When a native oxygen interstitial adjacent to a native oxygen interstitial in low quartz (silicon dioxide) (q = -1, S = 1/2, approximately C1 symmetry) is calculated with PBEsol on HSE06 geometries, the total spin-up minus spin-down population of the O atoms is 1.00 electrons and the total spin-up minus spin-down population of the Si atoms is 0.00 electrons.
We ran DD-PBE0 on HSE06 geometries on a missing oxygen atom in bixbyite yttrium(III) oxide (q = +1, S = 1/2, approximately C1 symmetry) and found that its total spin-up minus spin-down population of the O atoms is 0.26 electrons and its total spin-up minus spin-down population of the Y atoms is 0.73 electrons.